DFT results

DFT (r2SCAN) run on Rh-site Ru at the coincidence interface of RhAl(110) on O-terminated α-quartz SiO2(0001), solute at its lowest-energy site, one per 1.25 nm², with SiO2 strained 0.9% and -1.1% to fit a 10:6 surface-cell match at 0° rotation (remark: an idealized interface, with no sites tried inside the SiO2; the partner has distorted) finished: shortest Ru-Rh distance from the solute = 2.60 Å, shortest Ru-Al distance from the solute = 2.84 Å, shortest Ru-O distance from the solute = 3.02 Å, Bader charge of the Ru solute = 0.14 e, Hirshfeld magnetic moment of the Ru solute = 1.97 μB, Voronoi volume of the Ru solute = 17.0 Å³